{"formula": "tetragonal Ti₂CN", "sg": "I4₁/amd", "case": "V_N–O complex, O coordinated by 6 Ti, vacancy formation energy included, O from H₂O releasing H₂, removed N referenced to elemental N", "xc": "RPBE on rescaled r2SCAN geometries", "remark": "not checked against measurements", "solution energy without ZPE correction [eV]": 0.40, "zero-point-corrected dissolution energy (zero-point term from r²SCAN) [eV]": 0.18}
{"formula": "4H-silicon carbide", "case": "gallium-for-silicon substitution complexed with a scandium-for-silicon substitution (GaSi–ScSi), 4H polytype, charge -1, spin 1/2, on the hexagonal site of Si and the quasi-cubic site of Si, about Cs symmetry, nucleus: C with 4 Si at 1.87 to 1.90 Å, 2.82 Å from the atom with the most spin, mean of 2 alike", "xc": "PBEsol on HSE06 geometries", "A_iso(¹³C) [MHz]": 8.09, "dipolar part of the ¹³C hyperfine interaction, (A∥ − A_iso)/2 [MHz]": 5.85, "spin density integrated over the atom's Voronoi cell [electrons]": 0.053}
{"formula": "perovskite BaZrO3 with 1 Mg for Zr and 1 O vacancy in 8 formula units", "case": "lowest arrangement found, stress-free, space group Cm, pseudocubic axes a ≤ b ≤ c", "xc": "LDA", "remark": "the same calculation in r2SCAN+rVV10 missed its lab check; functionals disagree on whether it's polar; the cell is polar, so this may be a frozen ferroelectric's response", "soft-mode frequency ωs in the a direction [cm-1]": 208, "soft-mode frequency along the b axis [cm-1]": 208, "soft-mode frequency (E ∥ c) [cm-1]": 85, "a-axis soft-mode contribution normalized to the a-axis ionic dielectric constant": 0.09, "soft-mode share of the b-axis lattice permittivity": 0.09, "fractional soft-mode contribution to ε_ion along c": 0.15}
{"formula": "bare Pt(111)", "case": "In atom (in C2H6In; bonded to 2 C, and to 3 Pt of the surface) of the adsorbed product of the step InMe3 → InMe2* + Me*, coverage 0.94 per nm²", "xc": "PBEsol ΔSCF on r2SCAN+rVV10 geometries", "remark": "its lab check passed, but had no case like this; the program warned about the relaxation's electronic state; its calibration, in a metal, may not carry over; the product may have lower forms", "In 3d5/2 BE (vs. EF, one-point calibration to experiment) [eV]": 443.35}
{"formula": "low-density non-crystalline InGaZnO₄ (mass density 4.75 g/cm³)", "case": "Zn atom (bonded to 3 O; to 4 O without the defect; 3.16 Å from the defect) at an O vacancy holding two H (charge 0; as two H on metals; the missing O was bonded to 1 In and 3 Zn; nearest metals Zn at 1.8 Å, In at 1.9 Å, Zn at 2.0 Å, Zn at 3.2 Å and Zn at 3.2 Å)", "xc": "LAK on r2SCAN geometries", "remark": "such values missed their lab check; a learned potential made the glass; includes a lasting rearrangement of the glass", "⁶⁷Zn quadrupolar coupling constant C_Q [MHz]": 46.6}
{"formula": "Al(CH3CH(CH2)CH3) adsorbed on Al/Cu-terminated θ-CuAl2(101)", "xc": "RPBE//rev-vdW-DF2", "remark": "the same calculation in rev-vdW-DF2 missed its lab check", "E_form (ref. Al(s), CH₄(g), H₂(g)) [eV]": 2.92}
{"formula": "V on Si's site with added H near the interface of nitrided SiO2 on the polar faces of 4H-SiC", "case": "3.1 Å deep on the 4H-SiC side of interface 1, nitrided SiO₂/Si-face 4H-SiC(0001)", "xc": "HISS", "remark": "one site in one model; not checked against measurements", "hydrogen binding energy (positive when bound, relative to the free atom) for a charge-conserving reaction at q = +1 [eV]": 2.43, "hydrogen binding energy (positive when bound, relative to the free atom) for a charge-conserving reaction at q = 0 [eV]": 1.83, "hydrogen binding energy (positive when bound, relative to the free atom) for a charge-conserving reaction at q = -1 [eV]": 0.66, "energy required to remove the bound H as a free atom when the Fermi level lies at the 4H-SiC valence band maximum (VBM) [eV]": 3.03, "H binding energy relative to the gas-phase atom (positive when bound, EF midway between the VBM and CBM of 4H-SiC) [eV]": 1.74, "H binding energy relative to the gas-phase atom (positive when bound, electron chemical potential at the 4H-SiC CBM) [eV]": 1.88}
{"formula": "ZB Al₀.₇₅Sc₀.₂₅N:Si,C (4.17% of cations replaced by Si, 4.17% of anions by C)", "case": "fully relaxed, single Al₃₄Sc₁₂Si₂C₂N₄₆ SQS", "xc": "r2SCAN+rVV10", "N effective coordination number": 3.8, "mean bond length of nitrogen atoms [Å]": 1.931, "C effective coordination number": 3.8, "mean bond length of carbon atoms [Å]": 1.923}
{"formula": "amorphous multicomponent oxide with In, Ga and Zn cations in a mole ratio of 3:2:1", "case": "O atom (bonded to 2 Ga and 1 Zn at 1.86 to 1.90 Å), quenched sample no. 8, free of defects", "xc": "HSE06 on r2SCAN geometries", "remark": "such values missed their lab check; a learned potential made the glass", "¹⁷O quadrupolar coupling constant C_Q [MHz]": 6.54}
{"formula": "elementary step CH₃N* + * → CH₃* + N* on Ni₂Al₃(101̄1) with Al termination", "xc": "harmonic transition-state theory on rev-vdW-DF2", "remark": "this method missed its lab check on barriers", "base-10 logarithm of the forward reaction rate constant in s⁻¹ at 200 °C": -0.8, "base-10 logarithm of the forward reaction rate constant in s⁻¹ at 300 °C": 1.9, "base-10 logarithm of the forward reaction rate constant in s⁻¹ at 400 °C": 3.8, "log10 of the reverse rate constant in s⁻¹ at 300 °C, per site at unit coverages": -9.6}
{"formula": "gaseous Ni(C2Me2)(CO)2", "case": "name: (2-butyne)dicarbonylnickel", "xc": "binary-encounter-Bethe (BEB) theory on G0W0 levels//ωB97X-D3(BJ)", "remark": "not checked against measurements", "peak electron-impact TICS [Å²]": 20.2, "energy of the electron-impact ionisation cross-section maximum [eV]": 91}
{"formula": "clean InAs(001) β2(2×4)", "case": "reaction AsH2C(CH3)3(g) → AsHC(CH3)3* + H* (dissociative adsorption; AsHC(CH3)3 goes to the In atom and H to the As atom) at a threefold atom at the trench's edge and the dimer atom that it bears (bare In and bare As), 2.96 nm² slab cell", "xc": "r2SCAN+rVV10", "remark": "not checked against measurements", "energy of adsorption before reaction, with negative values for bound states [eV]": -1.02, "reaction energy from separated reactants to product [eV]": -0.92}
{"formula": "the aqueous equilibrium [Ni(C3H4N2)2(H2O)4]²⁺ ⇌ [Ni(C3H4N2)2(OH)(H2O)3]⁺ + H⁺", "case": "ligand, in any protonation state: imidazole", "xc": "ωB97M-V/SMD//B3LYP-D4 with no outer waters and a literature proton hydration energy", "remark": "this method missed its lab check; the method's mean absolute error on like measurements is 4.1 log units", "negative base-10 logarithm of the acid dissociation constant at 25 °C": 11.6, "ΔrG° at 25 °C [kJ mol⁻¹]": 66.4}
{"formula": "amorphous In2O3", "case": "O atom (bonded to 3 In; 3.86 Å from the defect) at an O vacancy with one H 3.3 Å away (charge -1; as H on metal; the missing O was bonded to 3 In; the metals nearest to the vacant site are In at 1.4 Å, In at 1.9 Å, In at 2.3 Å, In at 3.1 Å and In at 3.8 Å)", "xc": "HSE06 on r2SCAN geometries", "remark": "such values missed their lab check; a learned potential made the glass; metals trap two of the electrons, and in HSE06 such forms are almost never as stable as charge +1", "¹⁷O quadrupolar coupling constant C_Q [MHz]": 4.30}
{"formula": "Si₃N₄ capped with SiO₂", "case": "Si atom (bonded to 3 N at 1.67 to 1.70 Å and 1 Se at 2.72 Å; bonded to the added Se; 5.8 Å into the amorphous Si3N4 from the other interface) at an N dangling bond (backed by two Si) with Se in place of the N (charge +2; 5.3 Å into the amorphous Si3N4 from the interface) in a stack", "xc": "PBEsol ΔSCF on HSE06 geometries", "remark": "atoms' shifts narrowly missed their lab check; one small model of the interface; the frozen core made Si's shifts 12% too large in test molecules", "Si 2p chemical shift relative to the same atom in the absence of the defect [eV]": 1.25, "initial-state Si 2p binding energy shift relative to the same atom in the defect-free structure [eV]": 1.70, "screening part of the defect-induced Si 2p core-level shift (same atom, with vs. without the defect) [eV]": -0.45}
{"formula": "zinc-blende GaAs", "sg": "F-43m", "case": "S on As's site next to interstitial H, charge 0, C3v symmetry, local vibrational mode: the 3rd highest of 4, 2-fold degenerate", "xc": "PBEsol at r2SCAN's lattice", "remark": "may lie within the host's longitudinal optical band", "harmonic mode frequency ω (64-site supercell, Brillouin zone sampled at one point) [cm-1]": 291}
{"formula": "In-Ga-O in the amorphous phase (In:Ga at. ratio 3:1)", "case": "O atom (bonded to 2 In and 2 Ga at 1.91 to 2.24 Å), quenched sample no. 5, free of defects", "xc": "r2SCAN", "remark": "such values missed their lab check; a learned potential made the glass", "¹⁷O quadrupolar coupling constant C_Q [MHz]": -3.17, "quadrupole asymmetry parameter η": 0.67}
{"formula": "a-Ta₂O₅ with 4.7 OH/nm²", "case": "reaction O-H* + AlCl3 → O-AlCl2* + HCl (first ligand exchange), 1.27 nm² slab cell", "xc": "r2SCAN+rVV10", "remark": "not checked against measurements; one patch of a glass that a learned potential made; other bonds change too", "energy of adsorption before reaction, with negative values for bound states [eV]": -2.90}
{"formula": "Ga-Zn-O in the amorphous phase (Ga:Zn at. ratio 2:1)", "case": "O atom (bonded to 2 Ga and 2 Zn; 3.49 Å from the defect) at an O vacancy holding two H (charge +2; as one H on metal and a hydroxyl; the missing O was bonded to 2 Ga and 2 Zn; nearest metals Ga at 1.7 Å, Ga at 2.3 Å, Zn at 2.4 Å, Zn at 2.5 Å and Ga at 3.5 Å)", "xc": "LAK on r2SCAN geometries", "remark": "such values missed their lab check; a learned potential made the glass", "¹⁷O quadrupolar coupling constant C_Q [MHz]": 3.31}
{"formula": "tetragonal molybdenum disilicide (MoSi₂)", "sg": "I4/mmm", "case": "freestanding 2.94 nm (110) film, slab of 13 atomic layers, ordered O adlayer (5.6 atoms/nm²) on the top surface, 300 K, transport along [11̄0]", "xc": "r2SCAN", "remark": "not checked against measurements", "ballistic conductance per unit width for a Fermi level shift of -0.2 eV [G₀/nm]": 5.44, "ballistic conductance per unit width for a Fermi level shift of -0.1 eV [G₀/nm]": 5.01, "ballistic conductance per unit width for a Fermi level shift of +0.1 eV [G₀/nm]": 8.63, "ballistic conductance per unit width for a Fermi level shift of +0.2 eV [G₀/nm]": 8.39}
{"formula": "Sb at the Σ7 (321)[-111] symmetric tilt grain boundary in bcc Mo", "case": "one solute atom per 0.93 nm²", "xc": "PBEsol", "remark": "only its sign in r2SCAN was checked against measurements", "Rice-Wang change in work of separation per solute atom, solute left in its as-cleaved position (negative if embrittling) [eV]": -1.38}
{"formula": "2H-aluminum nitride", "case": "carbon-for-nitrogen substitution complexed with a gallium-for-aluminum substitution (CN–GaAl), charge 0, spin 1/2, about C1 symmetry, nucleus: Ga with 1 C at 1.93 Å and 3 N at 1.95 to 1.96 Å, part of the defect, 1.93 Å from the atom with the most spin", "xc": "r2SCAN on HSE06 geometries", "⁶⁹Ga nuclear quadrupole coupling eQV_zz/h [MHz]": -26.9, "spin density integrated over the atom's Voronoi cell [electrons]": -0.004}
{"formula": "cubic scandium trialuminide (Al₃Sc)", "sg": "Pm3̄m", "case": "L12, balanced biaxial stretching of the (111) plane (equal strains), normal direction free to relax", "xc": "r2SCAN", "remark": "past the first instability in r2SCAN", "mean in-plane Cauchy stress at a biaxial strain of 24% [GPa]": 14.1, "mean in-plane Cauchy stress at a biaxial strain of 26% [GPa]": 13.6}
{"formula": "a-SiO₂ (4.1 OH/nm²)", "case": "reaction O-H* + SiH3(NiPr2) → O-SiH2(NiPr2)* + H2 (first ligand exchange), periodic cell with a 1.45 nm² cross section", "xc": "HSE06-D3(BJ)//r2SCAN+rVV10 with a ωB97M-V cluster correction", "remark": "not checked against measurements; one patch of a glass that a learned potential made", "energy change on reactant adsorption (adsorbed minus separated) [eV]": -1.18}